Computed values

## ZrLi$_{2}$K$_{2}$Te$_{4}$ [C2], point defect Hf$_\text{Zr}$, sublattice concentration 1/4
DFT (r2SCAN) results
substitution energy: 0.2 eV